Calculated properties

crystal  space group  system  theory  remark  result
pyrochlore europium hafnate  -  -  HSE06 hybrid DFT  -  largest spin moment on one atom 5.975 μB
manganese gold oxide MnAuO3  P21/m  (100) facet, 4.4 Å thick layer  HSE06 hybrid DFT  not the ground state  largest spin moment on one atom 3.466 μB
BaIrSbO6(11-20) surface  P312  5.3 Å thick layer  BLYP  -  largest spin moment on one atom 0.000 μB
KCrSeTe(11-20) surface  R3m  5.9 Å thick layer  r2SCAN meta-GGA  -  largest spin moment on one atom 3.370 μB
GdF3  Pnma  (010) surface, 3.5 Å film  HSE06 hybrid DFT  -  largest spin moment on one atom 6.842 μB
AlB2-type uranium disilicide(11-20) surface  -  4.0 Å thick layer  PBEsol+SOC  doubtful: differences from other cells or methods may come from unequal k-meshes, smearings or other settings  largest spin moment on one atom 1.553 μB; largest orbital moment on one atom, in size 2.147 μB
magnesium scandium manganese oxide MgSc2MnO6  R-3  (11-20) facet, 7.9 Å thick layer  DFT (PBEsol)  -  largest spin moment on one atom 2.513 μB
FrTl2F7  Cmmm  neutral H interstitial, 30-atom cell  r2SCAN meta-GGA  doubtful  largest spin moment on one atom 0.794 μB
hexagonal zinc selenide  -  Ta_Zn, Ta doping level: 4.17%  HSE06 hybrid DFT  doubtful: the k-mesh, or the interpolation on it, may be too coarse  largest spin moment on one atom 1.376 μB
magnesium vanadium iodide MgVI4  R-3m  -  DFT-LDA  -  largest spin moment on one atom 2.835 μB
Ag2B2MnO6  R-3  -  r2SCAN meta-GGA  -  largest spin moment on one atom 2.867 μB
potassium manganese sulfide K2Mn3S4  P2/c  -  DFT (PBEsol)  not the ground state  largest spin moment on one atom 4.214 μB